Calculated properties

CH2C(C)C(CH)CH2* + O* → CH2C(C)C(C)CH2* + OH* on Ru(10-15) was studied in harmonic transition-state theory on rev-vdW-DF2 (remark: this method missed its lab check on barriers), where its log10 of the forward rate coefficient in s⁻¹ per surface site at 200 °C, for unit coverages of the reactants equals -1.1, its log10 of the forward rate coefficient in s⁻¹ per surface site at 300 °C, for unit coverages of the reactants equals 1.5, its log10 of the forward rate coefficient in s⁻¹ per surface site at 400 °C, for unit coverages of the reactants equals 3.2 and its log10 of the backward rate constant in site⁻¹ s⁻¹ at 300 °C and unit coverages equals 0.3.
the H-transfer step from adsorbed CHCHCHCHCHCHO to the Rh(111) surface, CHCHCHCHCHCHO* → CHCHCHCHCHCO* + H* was studied in harmonic transition-state theory on RPBE//rev-vdW-DF2, where its log10 of the forward rate coefficient in s⁻¹ at 200 °C equals 10.2, its log10 of the forward rate coefficient in s⁻¹ at 300 °C equals 10.8, its log10 of the forward rate coefficient in s⁻¹ at 400 °C equals 11.2 and its log10 of the backward rate constant in site⁻¹ s⁻¹ at 300 °C and unit coverages equals 6.5.
Within harmonic transition-state theory on r2SCAN+rVV10//rev-vdW-DF2, the elementary step C2H2* → 2CH* on the Mo(111) surface (remark: the same calculation in rev-vdW-DF2 missed its lab check on barriers; the saddle has no imaginary mode on a rigid slab) is found to have a log10 of the forward rate coefficient in s⁻¹ at 200 °C of 2.5, a log10 of the forward rate coefficient in s⁻¹ at 300 °C of 4.4, a log10 of the forward rate coefficient in s⁻¹ at 400 °C of 5.8, a log10 of the backward rate constant in site⁻¹ s⁻¹ at 300 °C and unit coverages of 4.8 and a log10 of the reaction probability per incident gas molecule at 300 °C of 0.0.
the reaction Mo(NH)Cl* + H* → Mo(NH)* + HCl* on Mo/N-terminated β-Mo2N(001) was studied in harmonic transition-state theory on optB88-vdW//rev-vdW-DF2 (remark: the same calculation in rev-vdW-DF2 missed its lab check on barriers; the program warned about an electronic state; probably too high; only an estimate, as no saddle converged), where its log10 of the forward rate coefficient in s⁻¹ per surface site at 200 °C, for unit coverages of the reactants equals -17.8, its log10 of the forward rate coefficient in s⁻¹ per surface site at 300 °C, for unit coverages of the reactants equals -12.1, its log10 of the forward rate coefficient in s⁻¹ per surface site at 400 °C, for unit coverages of the reactants equals -8.2 and its log10 of the backward rate constant in site⁻¹ s⁻¹ at 300 °C and unit coverages equals 11.2.
the decomposition AlBr2I* → AlBr2* + I* over Al-terminated γ-TiAl(110) was studied in harmonic transition-state theory on rev-vdW-DF2 (remark: this method missed its lab check on barriers; the saddle is mainly another motion than the bond's breaking), where its log10 of the forward rate coefficient in s⁻¹ at 200 °C equals 11.7, its log10 of the forward rate coefficient in s⁻¹ at 300 °C equals 11.8, its log10 of the forward rate coefficient in s⁻¹ at 400 °C equals 11.9, its log10 of the backward rate constant in site⁻¹ s⁻¹ at 300 °C and unit coverages equals 11.3 and its log10 of the reaction probability per incident gas molecule at 300 °C equals 0.0.
Within harmonic transition-state theory on rev-vdW-DF2, CH3CH2C(O)CHCCHCH* + O* → CH3CH2C(O)CHCCHC* + OH* on Ir(211) (remark: this method missed its lab check on barriers) is found to have a log10 of the forward rate coefficient in s⁻¹ per surface site at 200 °C, for unit coverages of the reactants of -3.5, a log10 of the forward rate coefficient in s⁻¹ per surface site at 300 °C, for unit coverages of the reactants of -0.6, a log10 of the forward rate coefficient in s⁻¹ per surface site at 400 °C, for unit coverages of the reactants of 1.4 and a log10 of the backward rate constant in site⁻¹ s⁻¹ at 300 °C and unit coverages of -0.5.
Within harmonic transition-state theory on RPBE//rev-vdW-DF2, the elementary step *CNH2 → *CNH + *H on the Si/Ti-terminated (131) facet of TiSi2 (C54 structure, a < b < c) is found to have a log10 of the forward rate coefficient in s⁻¹ at 200 °C of 1.0, a log10 of the forward rate coefficient in s⁻¹ at 300 °C of 3.1, a log10 of the forward rate coefficient in s⁻¹ at 400 °C of 4.6 and a log10 of the backward rate constant in site⁻¹ s⁻¹ at 300 °C and unit coverages of 4.6.
Within harmonic transition-state theory on optB88-vdW//rev-vdW-DF2, the reaction Ir(acac)2* → Ir(CH3C(O)CHC(CH2)O)(acac)* + H* on Al/Ir-terminated IrAl(110) (acac: acetylacetonate) (remark: the same calculation in rev-vdW-DF2 missed its lab check on barriers) is found to have a log10 of the forward rate coefficient in s⁻¹ at 200 °C of 9.3, a log10 of the forward rate coefficient in s⁻¹ at 300 °C of 9.9, a log10 of the forward rate coefficient in s⁻¹ at 400 °C of 10.3 and a log10 of the backward rate constant in site⁻¹ s⁻¹ at 300 °C and unit coverages of 3.1.
the bond scission of adsorbed Co(CO)(NO) that gives Co(CO)* and NO* on the Si-terminated (111) surface of CoSi2 was studied in harmonic transition-state theory on RPBE//rev-vdW-DF2 (remark: the saddle has no imaginary mode on a rigid slab), where its log10 of the forward rate coefficient in s⁻¹ at 200 °C equals 10.6, its log10 of the forward rate coefficient in s⁻¹ at 300 °C equals 11.1, its log10 of the forward rate coefficient in s⁻¹ at 400 °C equals 11.5 and its log10 of the backward rate constant in site⁻¹ s⁻¹ at 300 °C and unit coverages equals 8.8.
the H2* + F* → HF* + H* step on the N/Ti-terminated (100) facet of TiN was studied in harmonic transition-state theory on RPBE//rev-vdW-DF2 (remark: freeing the products takes more than this barrier; DFT didn't follow the whole path; a reactant or product has no intact minimum), where its log10 of the forward rate coefficient in s⁻¹ per surface site at 200 °C, for unit coverages of the reactants equals -3.0, its log10 of the forward rate coefficient in s⁻¹ per surface site at 300 °C, for unit coverages of the reactants equals -0.4 and its log10 of the forward rate coefficient in s⁻¹ per surface site at 400 °C, for unit coverages of the reactants equals 1.4.
the reaction Cu(cod)* → Cu* + cod* on Cu(111) (cod: 1,5-cyclooctadiene) was studied in harmonic transition-state theory on rev-vdW-DF2 (remark: this method missed its lab check on barriers), where its log10 of the forward rate coefficient in s⁻¹ at 200 °C equals 3.9, its log10 of the forward rate coefficient in s⁻¹ at 300 °C equals 5.5, its log10 of the forward rate coefficient in s⁻¹ at 400 °C equals 6.7 and its log10 of the backward rate constant in site⁻¹ s⁻¹ at 300 °C and unit coverages equals 12.0.
Within harmonic transition-state theory on r2SCAN+rVV10//rev-vdW-DF2, CHCHN(a) → CCHN(a) + H(a) on NiAl(110)-Al/Ni (remark: the same calculation in rev-vdW-DF2 missed its lab check on barriers) is found to have a log10 of the forward rate coefficient in s⁻¹ at 200 °C of 3.6, a log10 of the forward rate coefficient in s⁻¹ at 300 °C of 5.3, a log10 of the forward rate coefficient in s⁻¹ at 400 °C of 6.4 and a log10 of the backward rate constant in site⁻¹ s⁻¹ at 300 °C and unit coverages of 8.1.
the H-transfer step from adsorbed N2H4 to the W(110) surface, N2H4* → NH2NH* + H* was studied in harmonic transition-state theory on rev-vdW-DF2 (remark: this method missed its lab check on barriers), where its log10 of the forward rate coefficient in s⁻¹ at 200 °C equals 8.9, its log10 of the forward rate coefficient in s⁻¹ at 300 °C equals 9.6, its log10 of the forward rate coefficient in s⁻¹ at 400 °C equals 10.2, its log10 of the backward rate constant in site⁻¹ s⁻¹ at 300 °C and unit coverages equals -2.7 and its log10 of the reaction probability per incident gas molecule at 300 °C equals 0.0.
H2* + F* → HF* + H* on tetragonal MoSi2 (112), Si-terminated surface was studied in harmonic transition-state theory on rev-vdW-DF2 (remark: this method missed its lab check on barriers), where its log10 of the forward rate coefficient in s⁻¹ per surface site at 200 °C, for unit coverages of the reactants equals -8.0, its log10 of the forward rate coefficient in s⁻¹ per surface site at 300 °C, for unit coverages of the reactants equals -5.0, its log10 of the forward rate coefficient in s⁻¹ per surface site at 400 °C, for unit coverages of the reactants equals -2.9 and its log10 of the backward rate constant in site⁻¹ s⁻¹ at 300 °C and unit coverages equals 6.0.